crystal	space group	system	theory	remark	result
a-InGaZnO<sub>4</sub>	-	Ga atom (bonded to 4 O; 3.94 Å from the defect) at an O vacancy holding one H (charge +1; as H on metal; the missing O was bonded to 1 In, 1 Ga and 2 Zn; nearest metals Ga at 1.9 Å, In at 2.3 Å, Zn at 2.6 Å, Zn at 3.1 Å and In at 3.6 Å)	HSE06 on r²SCAN geometries	such values missed their lab check; a learned potential made the glass; includes a lasting rearrangement of the glass	quadrupole coupling C_Q of ⁷¹Ga 18.7 MHz
single titanium adatom on suspended monolayer PtS<sub>2</sub> (1T polytype) without defects	-	-	HSE06+rVV10 on r²SCAN+rVV10 geometries	the same calculation in r2SCAN+rVV10 missed its lab check; may not be converged	energy relative to the free atom (at the transition state for passing through) -3.26 eV
α-cristobalite SiO<sub>2</sub>(101) slab bearing 4.9 single silanols (≡Si-OH) per square nanometer of surface	-	band of the Si-O stretch of OH bonded to Si (mixed with the motion of the slab's own bonds; one mode per cell) at the reacting site before the step O-SiH3* + H2O → O-SiH2(OH)* + H2 (earlier: SiH3(NiPr2) binds at O-H and loses NiPr2 as HNiPr2), 1.6 nm² cell	rev-vdW-DF2	such values missed their lab check in r2SCAN+rVV10	harmonic wavenumber 919 cm-1
SiH(OH)(CH<sub>3</sub>)(SiH<sub>3</sub>) + H<sub>2</sub>O<sub>2</sub> → Si(OH)<sub>2</sub>(CH<sub>3</sub>)(SiH<sub>3</sub>) + H<sub>2</sub>O (in water)	-	undissociated molecules at 1 mol/L in pure water, no explicit solvent	ωB97M-V/SMD//B3LYP-D4	checked against only a few measurements	Gibbs energy of reaction at 25 °C -441.6 kJ/mol; electronic energy of reaction -459.6 kJ/mol
isolated slab with 3 metal-atom layers built from bulk ferroelectric Pca21 Hf<sub>0.5</sub>Zr<sub>0.5</sub>O<sub>2</sub> in the (110) orientation	-	polar axis c, Hf and Zr in alternate planes, bare	one-shot HSE06 on r²SCAN+rVV10 orbitals and geometries	not checked against measurements; it may have no barrier to the lower form; only metastable; the k-mesh can miss a band edge	electron affinity (from the bulk band edge, face with the higher vacuum level) 0.82 eV; electron affinity (from the bulk band edge, face with the lower vacuum level) 0.79 eV
TiO2	P42/mnm	slip by [10-1] on (101), between atomic planes 0.76 Å apart	PBEsol on r²SCAN geometries	not checked against measurements; the crystal is soft or unstable, so it depends on the cell's height	unstable stacking fault energy (also relaxed sideways) 1800 mJ/m²
CoSi(100) slab with one Ta atom substituted at the Si site 0.6 Å below its Co/Si-terminated surface	-	-	r²SCAN+rVV10 on rescaled rev-vdW-DF2 geometries	the same calculation in rev-vdW-DF2 missed its lab check on pure metals; the slab may have a lower magnetic state	segregation energy (from the like site 4.4 Å deep, negative if this site is favored) -0.55 eV
pristine Mo(110) surface	-	reaction C5H5* → C5H4* + H* (ligand's decomposition on a metal; following CpH → C5H5* + H), 1.12 nm² cell	r²SCAN+rVV10	-	C-H distance at the transition state (a bond that the reaction breaks) 1.61 Å; lower bound on the transition state's imaginary frequency 1115 cm-1
amorphous In-Ga-Zn oxide (In:Ga:Zn = 1:3:2)	-	Zn atom (bonded to 4 O; 3.77 Å from the defect) (the lower in shift of 2 such) at an O vacancy holding two H (charge 0; as two H on metals; the missing O was bonded to 2 Ga and 1 Zn; nearest metals Ga at 1.7 Å, Zn at 2.0 Å, Ga at 2.0 Å, Ga at 3.1 Å and In at 3.4 Å)	r2SCAN meta-GGA	not checked against measurements; a learned potential made the glass; with the core hole its sign may differ	initial-state Zn 1s binding-energy shift (relative to its element's mean in the defect-free film) -0.15 eV; initial-state Zn 1s binding-energy shift (relative to the same atom without the defect) 0.02 eV
wurtzite Al<sub>0.67</sub>Sc<sub>0.33</sub>N with 8.33% Ga on the cation sublattice	-	(0001) film at +2% biaxial strain, one quasi-random Al28Sc16Ga4N48 cell, lowest unconstrained path found for polarization reversal in 48 formula units	r²SCAN+rVV10	not checked against measurements	switching barrier 58.3 meV per formula unit
prereaction complex for gas-phase formation of Cu(C<sub>2</sub>H<sub>5</sub>)ClI from CuCl and CH<sub>3</sub>CH<sub>2</sub>I by oxidative addition (OA)	-	singlet	ωB97X-D3(BJ)	-	entropy at 298 K and 1 bar relative to the separated reactants -132.4 J/(mol K); total Hirshfeld charge on the first reactant's atoms -0.25 e
an intermediate of the gas-phase ligand exchange RhCl(PF3)2 + SiH2Cl2 → RhH(PF3)2 + SiHCl3	-	singlet, whose only reacting bonds are the old Rh-Cl and the new Rh-H	ωB97X-D3(BJ)	-	Rh-Cl distance (bond that the reaction breaks) 2.30 Å; Rh-Cl Mayer bond order (bond that the reaction breaks) 0.87; Si-H distance (bond that the reaction breaks) 2.11 Å; Si-H Mayer bond order (bond that the reaction breaks) 0.19; Rh-H distance (bond that the reaction forms) 1.59 Å; Rh-H Mayer bond order (bond that the reaction forms) 0.74